Computed values

[LDA] MnFe2Si (Fm-3m, no. 225): formation energy per atom = -0.36 eV per atom